hexagonal Hf3Ir2RhAl3(10-10) surface (#189), 6.2 Å slab by r2SCAN+rVV10 -> work function φ 3.9 eV
orthorhombic VPd5(010) surface (#65), 17.1 Å slab by HISS -> work function φ 4.9 eV
Ga2SbS4 (I4/m), (100) surface, 14.4 Å film by SCAN -> work function φ 5.7 eV
SrIrNiSb2 (P4/nmm), (100) surface, 6.8 Å film by HISS -> work function φ 3.9 eV
monoclinic PtGeSb(001) surface (#14), 11.7 Å slab by r²SCAN -> work function φ 4.7 eV
rhombohedral ScVO3(0001) surface (#148), 9.3 Å slab by AM05 -> work function φ 4.5 eV
Cu5Al2 (R-3m), (0001) surface, 14.3 Å film by BEEF-vdW -> work function φ 5.0 eV
tetragonal VCo3Ga2(110) surface (#123), 7.6 Å slab by AM05 -> work function φ 4.4 eV
rhombohedral BaNi2Ge(11-20) surface (#166), 8.2 Å slab by LDA -> work function φ 3.1 eV
SrZnSn2 (P21/m), (010) surface, 11.3 Å film by r²SCAN -> work function φ 3.9 eV
PtSnNb2S8, neutral Pt-on-Nb antisite (site 2 of 2) in a sheet, 36-atom cell by HSE06 (remark: doubtful) -> work function φ 5.8 eV
Ti2IrGe2 (C2/m), (100) surface, 8.7 Å film by PBEsol -> work function φ 4.4 eV